| compound | space group | case | method | remark | result |
|---|---|---|---|---|---|
| B2 AlNi | Pm-3m | Ni-site Ta | PBEsol | not checked against measurements | change in defect formation energy at -1.5% volumetric strain under hydrostatic deformation 197 meV; change in defect formation energy at +1.5% volumetric strain under hydrostatic deformation -189 meV; change in defect formation energy at -2% biaxial strain in the (001) plane 68 meV; change in defect formation energy at +2% biaxial strain in the (001) plane -276 meV; ΔE^f (σ ∥ [100], ε = -1%) 17 meV; ΔE^f (σ ∥ [100], ε = +1%) -38 meV |
| a-Al2O3 with an OH site density of 7.2 sites/nm² | - | reaction W(CO)6 → W(CO)5* + CO at a full inhibitor layer of aniline (bound by aniline + OH* → C6H6N* + H2O; 4.5 per nm²), 1.11 nm² supercell, gas pressure 10 Pa | transition-state theory on ωB97M-V//r2SCAN+rVV10 | not checked against measurements; from a constrained structure, not a true saddle; one patch of a glass that a learned potential made; the slab has a lower form; with estimated vibrations | log10 k_fwd (k_fwd in s⁻¹, adsorbed reactant) at 250 °C -56.6 |
| HfO2 (amorphous, 6.7 surface OH per nm²) | - | C atom (bonded to 2 H, O and C) of intact adsorbed EtOH, surface concentration Γ = 0.84 nm⁻² | PBEsol ΔSCF on r2SCAN+rVV10 geometries | its lab check passed, but had no case like this; one small patch, and a learned potential made the glass | E_B(C 1s) (adsorbate-free surface E_vac = 0, calibrated to one experimental line) 291.29 eV |
| m-ZrO2 | - | O-site Cl next to a Zr-site vacancy, charge -3, on the O site with 3 Zr at 2.05 to 2.16 Å, atom: Zr with 6 O at 2.06 to 2.26 Å and 1 Cl at 2.59 Å, 2.6 Å from the defect | r2SCAN | - | net Bader charge on Zr in the ground state 2.61 e; change in Zr Bader charge relative to the perfect crystal -0.05 e |
| conversion of the ring species cyclo[CH2CH2CH2CHCH]* to cyclo[CH2CH2CHCHCH]* with release of H* onto Mo(110) | - | - | rev-vdW-DF2 | not checked against measurements | energy of reaction with all species adsorbed separately -0.28 eV |
| ion-pair process e⁻ + RuF2(NH2) → [RuF2]⁻ + [NH2]⁺ + e⁻ (gas phase) | - | - | ωB97M-V//ωB97X-D3(BJ) | not checked against measurements; a ground state's spin is unsure | thermochemical threshold at 0 K 11.23 eV |
| interstitial H near the interface of HfO2/SiO2 on Si(110) | - | 2.7 Å into the amorphous SiO2 from interface 3, the second interface of SiO2 with HfO2, bonded to 1 O at charge +1, bonded to 2 Hf at charge -1, Fermi level at the VBM of Si, against H2 molecules | r2SCAN | one site in one model; its depth differs with its charge; not checked against measurements | E_form(q = +1) -0.80 eV; E_form(q = -1) 0.42 eV |
| bare Co(0001) surface | - | tricarbonyl(trimethylenemethane)ruthenium adsorbed on a full inhibitor layer of acetylacetone (enol) (bound by Hacac → C5H7O2* + ½ H2; 2.7 per nm²), A = 1.47 nm² per cell | r2SCAN+rVV10 | not checked against measurements | adsorption energy for molecular (undissociated) adsorption, negative if favourable -0.54 eV |
| gas-phase reaction SiCl3(CH2CH2CH3) + SiH3NHSiH3 → SiCl2(N(SiH3)2)(CH2CH2CH3) + HCl | - | second reactant: a molecular model of an imide bridge; surface modeled: silicon nitride | ωB97X-D3(BJ) | - | entropy of reaction at 298 K and 1 bar -51.6 J/(mol K); reaction zero-point energy change ΔE_ZPE -6.4 kJ mol⁻¹ |
| the gas-phase reaction BiH2(SMe) → BiH2 + SMe | - | - | PBE0-D3(BJ) | not checked against measurements | bond dissociation energy at 298 K (as an enthalpy) 208.1 kJ mol⁻¹; reaction entropy at 298 K and 1 bar 153 J/(mol K) |
| CH3CH(CH3)NCH2 adsorbed on Al/Co-terminated CoAl(110) | - | - | r2SCAN+rVV10//rev-vdW-DF2 | the same calculation in rev-vdW-DF2 missed its lab check; the slab's lower magnetic state isn't used | adsorbate binding energy (negative = attractive) -2.46 eV; E_f [CH4(g)/NH3(g)/H2(g) reference] 2.25 eV |
| TiN | Fm-3m | free-standing 1.83 nm thick (111) film, 15 atomic layers, both faces Ti-terminated | RPBE on rescaled r2SCAN geometries | not checked against measurements | energy per atom relative to the bulk crystal at 0 K (excess atoms referenced to Ti metal) 0.101 eV per atom; nominal-area surface energy γ (0 K, excess atoms at the chemical potential of bulk Ti metal) 1.53 J/m^2 |
| amorphous indium-zinc oxide (1:2 In:Zn) | - | O atom (bonded to 2 In and 3 Zn; 3.88 Å from the defect) at interstitial H (charge -1; as a hydroxyl; nearest metals In at 2.6 Å, Zn at 2.7 Å, In at 2.8 Å, Zn at 2.8 Å and Zn at 2.9 Å) | LAK on r2SCAN geometries | such values missed their lab check; a learned potential made the glass; metals trap two of the electrons, and in HSE06 such forms are almost never as stable as charge +1; includes a lasting rearrangement of the glass | C_Q(¹⁷O) -3.07 MHz |
| amorphous Si3N4 with 4.3 NH2 and 4.3 NH per nm² | - | reaction MoF6 → MoF5* + F* at a full inhibitor layer of acetic acid (bound by AcOH + NH2* → C2H3O2* + NH3; 4.3 per nm²), less one molecule per cell,, 1.16 nm² cell, gas at 10 Pa | transition-state theory on r2SCAN+rVV10 | not checked against measurements; its edge-sharing tetrahedra may be unusually reactive; one patch of a glass that a learned potential made; the slab has a lower form; with estimated vibrations | Arrhenius activation energy of the surface reaction starting from the adsorbed state at 400 °C 0.60 eV; log10 of the pre-exponential factor for the reaction from the adsorbed state in s⁻¹ at 400 °C 12.8; log10 k_fwd (k_fwd in s⁻¹, adsorbed reactant) at 400 °C 8.2; log10 of the backward rate constant (s⁻¹) at 400 °C 5.9; log10 of the site-normalised forward rate (s⁻¹) at 400 °C, reverse step neglected 1.7 |
| CdAg2Mg | Fm-3m | - | r2SCAN | not checked against measurements | ballistic-limit conductance per cross-sectional area, current crossing the (001) plane 0.799 ×10¹⁵ S/m²; ballistic-limit conductance per cross-sectional area, current crossing the (110) plane 0.783 ×10¹⁵ S/m²; ballistic-limit conductance per cross-sectional area, current crossing the (111) plane 0.822 ×10¹⁵ S/m²; orientation-averaged ballistic conductance per unit area 0.800 ×10¹⁵ S/m² |
| diamond cubic Si | - | vanadium interstitial, spin magnetic moments of 3 and 4 μB in charge states +2 and +1, respectively | r2SCAN | this level is far from its measurements; this method missed its lab check | (+2/+1) level relative to the valence band maximum 0.20 eV; (+2/+1) level's depth below the conduction band minimum 0.57 eV |
| Ru(0001), with a quarter layer of O in hcp hollows (2×2) | - | surface Ru atom (bonded to O and 9 Ru, and to O of the adsorbate; 1.1 Å below the adsorbate-free surface's top heavy atom; one of 6 alike) beside intact adsorbed RuO4, coverage 0.99 per nm² | RPBE ΔSCF on r2SCAN+rVV10 geometries | its lab check passed, but had no case like this; partly dissociated, with a bond stretched by over 18%; at best metastable, as a reacted form is lower | Ru 3d5/2 core-level binding energy (CLBE, Fermi-level reference, aligned to one measured peak) 280.23 eV; Ru 3d5/2 CLS relative to the substrate component 0.24 eV |
| acid dissociation [ScF(H2O)5]²⁺ ⇌ [ScF(OH)(H2O)4]⁺ + H⁺ in water | - | - | ωB97M-V/C-PCM//B3LYP-D4 with no outer waters and a literature proton hydration energy | the same calculation in ωB97M-V/SMD missed its lab check | acid ionization constant (pK_a) at 25 °C -2.8 |
| oxidation of the Si–H bond in the silicon cluster model Si(SiH3)2F–H by peracetic acid in water | - | extra explicit H2O: 3, etchant: 1 mol/L, reaction type: multistep oxidation | ωB97M-V/SMD//B3LYP-D4 | this method missed its lab check | reactant-complex free energy at 25 °C, referenced to the free reactants 23.0 kJ mol⁻¹; ΔG_TS1 vs. isolated reactants (Si–O bond making plus 2 H transfers, T = 25 °C) 41.4 kJ mol⁻¹; relative Gibbs energy of the intermediate adduct (25 °C, separated reactants taken as zero) 37.9 kJ mol⁻¹; ΔG‡ of TS2 for H transfer with O–H formation, Si–H cleavage and O–O cleavage at 25 °C, measured from the separated reactants 87.1 kJ mol⁻¹; ΔG(separated reactants → product complex) at 25 °C -421.4 kJ mol⁻¹ |
| the gas-phase reaction Hf(NEtMe)4 → Hf(NHMe)(NEtMe)3 + C2H4 | - | - | transition-state theory on PBE0-D3(BJ) | not checked against measurements | log10 of the first-order rate coefficient at the high-pressure limit, in s⁻¹, at 200 °C -17.0; log10 of the first-order rate coefficient at the high-pressure limit, in s⁻¹, at 300 °C -11.8; log10 of the first-order rate coefficient at the high-pressure limit, in s⁻¹, at 400 °C -8.1 |
| amorphous In-Ga-Zn oxide (In:Ga:Zn = 1:1:2) | - | O atom (bonded to 2 In, 1 Ga and 1 Zn at 1.86 to 2.23 Å), defect-free, quenched sample 2 | HSE06 on r2SCAN geometries | such values missed their lab check; a learned potential made the glass | C_Q(¹⁷O) 3.03 MHz |
| aqueous cleavage of the Si-C bond of Si(CH2SiH3)(OH)2-CH2SiH3 (a cluster model of SiC or SiCO) by water (helped by H2PO4⁻) | - | 3 additional explicit water molecules, 1 M etchant, dissociative pathway | LC-ωPBE-D3(BJ)/SMD//B3LYP-D4 | this method missed its lab check; the change with temperature is unreliable | log10 of the Eyring rate constant per bond (s⁻¹) at 80 °C and 1 M etchant -11.1; log10 of the Eyring rate constant per bond (s⁻¹) at 160 °C and 1 M etchant -8.6 |
| parallel bilayer of PtSe2 on ZrS2 in AbC CaB stacking | - | stacking listed bottom to top, anions in uppercase, layers strained to a common in-plane lattice constant | rev-vdW-DF2 | not checked against measurements | electrostatic potential difference (vacuum above minus vacuum below) 173.1 mV |
| adsorbed AlF3 on Al-terminated RuAl(100) | - | - | optB88-vdW//rev-vdW-DF2 | the same calculation in rev-vdW-DF2 missed its lab check | adsorbate binding energy (negative = attractive) -2.79 eV; E_f [reference phases: Al(s), HF(g), H2(g)] -6.85 eV |